Computed values

We ran DFT (LDA) on rhombohedral ScAlO3 (11-20) (R-3) (slab thickness = 7.5 Å) and found that its surface energy is 1.8 J/m².
When rhombohedral In4AlAs2Sb3 (11-20) (R3m) (slab thickness = 9.0 Å) is calculated with PET-OMat-S+D3(BJ) (machine-learned potential), the surface energy is 0.6 J/m².